crystal & symmetry & system & method & defect formation enthalpy ΔHf [eV] \\
\hline
A15 Mo3Ga & Pm-3n & neutral Mo vacancy, Mo-rich & r2SCAN & 3.05 \\